Computed values

| compound | system | functional | remark | initial-state O 1s binding-energy shift (relative to its element's mean in the defect-free film) [eV] | initial-state O 1s binding-energy shift (relative to the same atom without the defect) [eV] |
|---|---|---|---|---|---|
| amorphous InGaZnO4 | O atom (bonded to 1 In, 1 Ga and 2 Zn; 3.91 Å from the defect) at interstitial H (charge -1; as H on metal; nearest metals Ga at 1.6 Å, Ga at 2.6 Å, In at 2.7 Å, Zn at 2.9 Å and Ga at 3.0 Å) | r²SCAN | not checked against measurements; a learned potential made the glass; usually not the lowest form at this charge; without the cell's charged background, about 0.2 eV higher per unit of positive charge; with the core hole its sign may differ | -0.05 | -0.19 |